- Ge5SnN8 [Pm]: HSE06 computed widest gap in the density of states around EF 2.716 eV, computed energy gap between occupied and unoccupied states 2.716 eV
- ordered In0.5AlGa0.5O3 [R3, rhombohedral], neutral missing In atom, 40-atom supercell, referenced to the pure elements: PET-OMat-S (machine-learned potential) defect formation energy 7.3 eV
- PtBaSb [P-6m2, hexagonal], (11-20) slab, film 9.2 angstroms in thickness: PET-MAD-S 1.6 (machine-learned potential) γ_surf 0.8 J m⁻²
- Ga2AlPAs2 [P3m1], neutral Ga-on-As antisite (next to 4 Ga), 24-atom cell: r2SCAN computed widest gap in the density of states around EF 0.306 eV, computed energy gap between occupied and unoccupied states 0.000 eV
- 1T-HfSe2 [P-3m1], sheet, 4 layers: MS2 ionization potential 5.7 eV
- Zr5Te4 [I4/m, tetragonal], (110) slab, film 7.6 angstroms in thickness: r2SCAN mean nearest-neighbour (NN) spacing 2.909 angstrom, film thickness (nucleus to nucleus) 5.169 angstrom, min. internuclear distance 2.891 angstrom
- zinc-blende GaN [F-43m], (110) surface, 6.4 Å film: PBE0@PBE ionization potential 7.1 eV [experimental value: GaN (P63mc): ionisation energy = 7.5 eV (p-type; sum of electron affinity and band gap)]
- ordered Ta0.5Nb0.5C [P-6m2, hexagonal], (11-20) slab, film 6.1 angstroms in thickness: PBEsol density of states N(E) averaged over approximately EF ± 0.2 eV 0.455 states/eV per atom